Q: What does r2SCAN+rVV10 give for CdPb₃Se₄ [Amm2] (at p = 4 GPa)?
A: The onset of strong absorption (10 per μm) is 1.679 eV, the reflectance at 589 nm is 48.47 %, the refractive index at 193 nm is 1.158 and the extinction coefficient at 193 nm is 1.981.

Q: What does TASK give for AgH4WNS4 [I-4]?
A: The onset of strong absorption (10 per μm) is 2.518 eV, the reflectance at 589 nm is 20.27 %, the refractive index at 589 nm is 2.638, the extinction coefficient at 589 nm is 0.000, the refractive index at 193 nm is 1.960 and the extinction coefficient at 193 nm is 1.209.

Q: What does rev-vdW-DF2 give for Cl₃OP [Pmn2₁] (at p = 1.5 GPa)?
A: The onset of strong absorption (10 per μm) is 5.106 eV, the reflectance at 589 nm is 8.882 %, the refractive index at 589 nm is 1.849, the extinction coefficient at 589 nm is 0.000, the refractive index at 193 nm is 2.194 and the extinction coefficient at 193 nm is 0.444.

Task: estimate the r²SCAN result for BeHgZnS3 [Imm2].
Answer: onset of strong absorption (10 per μm) 2.753 eV, reflectance at 589 nm 22.41 %, refractive index at 589 nm 2.792, extinction coefficient at 589 nm 0.121, refractive index at 193 nm 2.727 and extinction coefficient at 193 nm 1.514